Simulation summary

With PET-OMat-S (machine-learned potential), we obtain for Lu4N4PdPt (Cmmm) a formation energy from the elements of -1.54 eV atom⁻¹.

With PBEsol, we obtain for RbGeCl3 (R-3) a formation energy from the elements of -1.32 eV atom⁻¹.

With r2SCAN, we obtain for CoNi9Pt2 (P-3m1) ((0001) in-plane biaxial strain of +1%) a magnetic moment per atom of 0.82 μB/atom.

With PET-OMat-S (machine-learned potential), we obtain for CoNiRhRu (Cmm2) a formation energy from the elements of 0.29 eV atom⁻¹.

With rMS-RPBEl, we obtain for CGe13Si2 (P3m1) an electronic density of states near the Fermi level (within about 0.4 eV) of 0.060 states/eV per atom.

Calculations on Au6La2Zn (P-3m1) with HISS yield a calculated VBM–CBM gap of 0.00 eV.

With PBEsol, we obtain for Pb4S3Se2Sn (I4/mmm) a C44 of 18.11 GPa, an isotropic Poisson ratio (VRH) of 0.266, a longitudinal wave speed cL in a polycrystal of 3.601 km/s, an isotropic aggregate VS of 2.034 km/s and a θD from elastic constants of 226.2 K.

Calculations on LaMnNP (P4/nmm) (+3% biaxial strain in the (001) plane) with N12-SX yield a magnetic moment per atom of 0.41 μB/atom.